Crystal & Space group & Case & Method & HSE06+SOC band gap of the bands used [eV] \\
\hline
barium zirconium telluride BaZrTe$_3$ & Pnma & temperature: 600, bands: hse06, carriers: electrons, doping: 19 & r2SCAN's bands fitted to HSE06's (with spin-orbit coupling) & 0.27 \\
LuInS2 & R-3m & temperature: 300, bands: hse06, carriers: electrons, doping: 19 & r2SCAN's bands fitted to HSE06's (with spin-orbit coupling) & 1.18 \\
AgGaAl2Sb2Te2 & P-4m2 & temperature: 900, bands: hse06, carriers: electrons, doping: 19 & r2SCAN's bands fitted to HSE06's (with spin-orbit coupling) & 1.04 \\
CuSbTeSe & Pnma & temperature: 600, bands: hse06, carriers: holes, doping: 19 & r2SCAN's bands fitted to HSE06's (with spin-orbit coupling) & 0.82 \\
CuZnAuSiTe$_4$ & I$\bar{4}$ & temperature: 600, bands: hse06, carriers: electrons, doping: 19 & r2SCAN's bands fitted to HSE06's (with spin-orbit coupling) & 1.10 \\
Zn$_3$TeSe$_2$ & Cc & - & r2SCAN's bands fitted to HSE06's (with spin-orbit coupling) & 2.09 \\
KNaGa$_2$BiSb$_7$ & Pmn2$_1$ & temperature: 600, bands: hse06, carriers: electrons, doping: 19 & r2SCAN's bands fitted to HSE06's (with spin-orbit coupling) & 0.62 \\
CdAs$_2$Cl$_2$ & R$\bar{3}$m & temperature: 900, bands: hse06, carriers: electrons, doping: 19 & r2SCAN's bands fitted to HSE06's (with spin-orbit coupling) & 1.80 \\
silver scandium telluride AgScTe$_2$ & P$\bar{4}$2$_1$m & - & r2SCAN's bands fitted to HSE06's (with spin-orbit coupling) & 0.91 \\
Se$_{11}$S & C2 & - & r2SCAN's bands fitted to HSE06's (with spin-orbit coupling) & 1.63 \\
calcium lead selenide CaPb$_4$Se$_5$ & I4/m & temperature: 600, bands: hse06, carriers: holes, doping: 19 & r2SCAN's bands fitted to HSE06's (with spin-orbit coupling) & 0.91 \\
barium nickel carbide BaNiC$_2$ & P4$_1$ & temperature: 600, bands: hse06, carriers: holes, doping: 19 & r2SCAN's bands fitted to HSE06's (with spin-orbit coupling) & 1.60 \\
lead sulfide Pb$_4$S$_7$ & C2 & temperature: 300, bands: hse06, carriers: holes, doping: 19 & r2SCAN's bands fitted to HSE06's (with spin-orbit coupling) & 1.23 \\
magnesium zinc antimonide Mg$_3$ZnSb$_4$ & P2$_1$ & temperature: 300, bands: hse06, carriers: electrons, doping: 19 & r2SCAN's bands fitted to HSE06's (with spin-orbit coupling) & 0.98 \\
Ge$_4$SbTe$_4$ & P3m1 & temperature: 300, bands: hse06, carriers: electrons, doping: 19 & r2SCAN's bands fitted to HSE06's (with spin-orbit coupling) & 0.18 \\
copper gold vanadium telluride CuAu$_2$VTe$_4$ & P$\bar{4}$2m & temperature: 600, bands: hse06, carriers: holes, doping: 19 & r2SCAN's bands fitted to HSE06's (with spin-orbit coupling) & 0.74 \\